Simulation summary

PH* on mixed Ru/Si-terminated RuSi(110) (CsCl structure) | rev-vdW-DF2 | nearest-neighbour P_ads–Si_surf distance: 2.25 angstrom | nearest-neighbour P_ads–Ru_surf distance: 2.38 angstrom | nearest-neighbour H_ads–Ru_surf distance: 1.77 angstrom | P–H bond length in the adsorbate: 1.64 angstrom
PH on tetragonal MoSi2(112) with Si termination | rev-vdW-DF2 | nearest-neighbour P_ads–Si_surf distance: 2.19 angstrom | nearest-neighbour P_ads–Mo_surf distance: 2.72 angstrom | P–H bond length in the adsorbate: 1.44 angstrom
P2 on tetragonal WSi2(112) with Si termination | rev-vdW-DF2 (remark: the surface itself rearranges) | nearest-neighbour P_ads–Si_surf distance: 2.23 angstrom | nearest-neighbour P_ads–W_surf distance: 2.60 angstrom | P–P bond distance in the adsorbate: 2.23 angstrom